r2SCAN gives Ba1 O8 Se2 Tl2 in R3̄m, #166 a compression modulus of 39 GPa.

PBEsol gives ordered La₄BiTe₂Se₀.₅S₀.₅ in C2/m, #12 a compression modulus of 63 GPa.

r2SCAN predicts that Co5 Ti3 in P4/mmm, #123 has a compression modulus of 165 GPa.

PET-OMat-S (machine-learned potential) predicts that Co7 K4 O16 in P2₁, #4 has a compression modulus of 58 GPa.